Computed values

Mg3S2Se [R3m]
functional: r2SCAN+SOC
E_f: -1.59 eV atom⁻¹

CTe2 [Ibam]
functional: rVV10
Voigt–Reuss–Hill shear modulus: 5.55 GPa
Young's modulus (Voigt–Reuss–Hill average): 14.06 GPa
Voigt-Reuss-Hill Poisson ratio ν_VRH: 0.268

TiV2NbO8 [C222]
functional: r2SCAN meta-GGA
V/N: 11.7 A^3/atom

KAsS3 [Immm]
functional: r2SCAN meta-GGA
remark: doubtful
directionally averaged hole effective mass (harmonic mean): 1.005 m0

RuPd4IrSi3 [Amm2]
functional: N12
DOS near EF (about ±0.2 eV): 0.613 states/eV per atom

MgScRhPt [F-43m]
functional: r2SCAN meta-GGA
C44: 71.96 GPa
Voigt-Reuss-Hill Poisson ratio ν_VRH: 0.365
longitudinal sound speed in the polycrystalline material: 4.579 km s⁻¹
transverse elastic wave velocity in the polycrystal: 2.108 km s⁻¹
θD^el: 280.6 K

Sn3Zr2SSe9 [P3m1], +3% uniaxial strain parallel to [11-20]
functional: rev-vdW-DF2
calculated band gap Eg: 0.17 eV

TaWAl10 [P312]
functional: PET-OMat-S (machine-learned potential)
E_f: -0.16 eV atom⁻¹